Computed values

## a Σ13(320) grain boundary in Mo with its roomy atom taken out and its tight atom taken out
r²SCAN (VASP, on a learned potential's structure, cutoff ev: 450, mesh ang: 32, semicore: True) results
average segregation energy per defect: -1.80 eV
GB energy: 3.105 J/m2

## P_Si at the a-Ti0.50Si0.50/Si contact (plane 5, site 8, 4 Si neighbours, wide sample 1)
r²SCAN (our DFT code, unrelaxed, k points: 3) results
segregation energy E_seg from the bulk: -0.19 eV
ΔSBH for electrons: -0.364 eV

## (11-23) GB in Ru (configuration 2) with interstitial S at site 1
r²SCAN (CP2K, on a learned potential's structure, mesh ang: 28, transmission mesh ang: 130) results
specific GB resistivity γ: 0.694 fΩ m²

## Σ27(115) boundary of Ir co-doped with P (interstitial site 1) and H (interstitial site 3)
DFT (r2SCAN) results
average segregation energy per defect: -1.93 eV
GB energy: 0.0600 J/m2
excess free volume: 0.711 Å
specific GB resistivity γ: 0.591 fΩ m²

## a Σ5 twist (100) grain boundary in Cu, second form
r²SCAN (CP2K, on a learned potential's structure, mesh ang: 40, transmission mesh ang: 260) results
specific GB resistivity γ: 0.187 fΩ m²

## B diffusion along Si⁴⁺–O–Si⁴⁺ in a-SiO2 (model A, crossing 1, ∠Si–O–Si = 119°)
HSE06 (CP2K, on relaxed structures, mesh: 1) results
migration barrier: 0.87 eV

## a Σ3(112) grain boundary in Mo with O in hole 1
DFT (r2SCAN) results
average segregation energy per defect: -1.80 eV
excess free volume: 0.585 Å

## B-on-Si substitution with 4 Ti and 4 Si neighbours in the film of the a-Ti0.50Si0.50-on-Si contact (site 2, sample 3)
DFT (r2SCAN) results
added volume ΔV from the dopant: -5.38 Å3
residual energy after dopant removal: 0.00040 eV
magnitude of the residual volume change after removing the dopant: 0.14 Å3